[PET-OMat-S (machine-learned potential)] tetragonal In2AuNi2 (P4/mbm): V/N = 17 Å3/atom
[DFT-PBEsol] Sr2TaN3 (C2/c), (001) surface, 18.7 Å film: VBM depth below vacuum = 4.1 eV
[DFT-r2SCAN] tetragonal FeTa4P (P4/mcc), neutral P-on-Fe antisite defect, 24-atom cell: average outward movement of the atoms coordinating the defect site = 0.025 Å, largest atomic shift in the host crystal = 0.036 Å
[DFT-HSE06] trigonal In6N3PAs2(10-10) (P31m), 11.5 Å film: calculated smallest valence-to-conduction band gap at the same k-point = 0.383 eV
[DFT-r2SCAN] stannite-type SnHgCu2S4, Ga on the Sn site, 1 in 4: ΔE_sub = -0.8 eV
[DFT-PBEsol] trigonal Al5Cu (P-3m1), neutral O interstitial defect, 24-atom cell: density of states within about 0.4 eV of the Fermi energy = 0.342 states/eV per atom
[SG4] trigonal molybdenum mononitride (MoN) (P3m1): density of states within about 0.4 eV of the Fermi energy = 0.562 states/eV per atom
[DFT (LDA)] VOBr2 (Immm): magnetic moment per atom = 0.2 μB/atom
[DFT-PBEsol] monoclinic Ni2PtCo2 (C2/m): ΔHf = 0.0 eV/atom
[SevenNet-0 (machine-learned potential)] tetragonal Rb2AsOF5 (I4mm): V/N = 19 Å3/atom
[OFR2] trigonal Co9MoTa2(0001) (P-3m1), 18.6 Å film: E_vac − EF = 5.0 eV
[DFT-PBEsol] orthorhombic Ag2CoSc3(010) (Cmmm), 6.8 Å film: specific surface energy = 1.4 J/m²
[rVV10] monoclinic BiSb3Se4Te2 (Cm), Cl on the Se site (site 2 of 4), 1 in 12: ΔE_sub = -0.5 eV
[DFT-r2SCAN] rhombohedral thallium tin trichloride (TlSnCl3) (R-3), neutral Tl vacancy, 30-atom cell: calculated widest gap in the density of states around EF = 3.187 eV, calculated HOMO-LUMO gap = 0.360 eV
[r2SCAN+D3(BJ)] trigonal ZnCd2MgSe4 (P3m1): directional harmonic mean hole mass ⟨1/mh*⟩⁻¹ = 0.380 m_e
[DFT-HSE06] monoclinic Ga5InPAs5 (Pm), neutral Ga vacancy (site 3 of 5), 24-atom cell: calculated widest gap in the density of states around EF = 0.929 eV, calculated HOMO-LUMO gap = 0.000 eV